Calculated properties

stishovite (silica) (space group P42/mnm)
functional: r2SCAN
electron occupation of the 3p subshell per silicon atom: 0.9
centroid of the occupied Si 3p PDOS (E_VBM = 0): -6.43 eV
electron occupation of the 2p subshell per oxygen atom: 5.1
centroid of the occupied O 2p PDOS (E_VBM = 0): -4.38 eV

KYb(CO3)2 (space group C2/c)
functional: r2SCAN
electron occupation of the 2p subshell per carbon atom: 1.4
centroid of the occupied C 2p PDOS (E_VBM = 0): -6.15 eV
electron occupation of the 2p subshell per oxygen atom: 4.8
centroid of the occupied O 2p PDOS (E_VBM = 0): -3.32 eV

Pt5GaBi (space group P4/mmm)
functional: r2SCAN
electron occupation of the 5d subshell per platinum atom: 9.0
mean energy of the filled platinum 5d states measured from the Fermi level: -3.43 eV
electron occupation of the 4s subshell per gallium atom: 1.2
mean energy of the filled gallium 4s states measured from the Fermi level: -7.66 eV
electron occupation of the 4p subshell per gallium atom: 2.2
mean energy of the filled gallium 4p states measured from the Fermi level: -5.15 eV

YNiCuGa2 (space group I-4m2)
functional: r2SCAN
electron occupation of the 4s subshell per gallium atom: 1.2
mean energy of the filled gallium 4s states measured from the Fermi level: -6.91 eV
electron occupation of the 4p subshell per gallium atom: 2.6
mean energy of the filled gallium 4p states measured from the Fermi level: -2.80 eV